Computed values

DFT-HSE06 gives a two-dimensional crystal of ordered Sn₀.₅Ge₀.₅S₀.₅Se₀.₅ (Pm) (thickness of 4 layers) a theoretical minimum vertical band gap of 1.447 eV.
DFT (LDA) predicts that Pt5Rh3 (I4/mmm) (under -0.5% of biaxial strain in the (001) plane) has a density of states N(E) averaged over approximately E_F ± 0.4 eV of 1.564 states/eV per atom.
PBE+D3(BJ) gives ordered P₂Se₂.₅S₀.₅ (Cm) (remark: doubtful: the cell and its end members may not have kept one structure) a ΔH_mix relative to P₂Se₃ (C2/m) and P₂S₃ (C2/m) of 8.907 meV/atom.
DFT-PBEsol predicts that a (100) slab of ordered Zr₀.₅Ti₀.₅Si (Pmn2₁) (thickness t = 3.7 Å) has a density of states N(E) averaged over approximately E_F ± 0.2 eV of 0.742 states/eV per atom.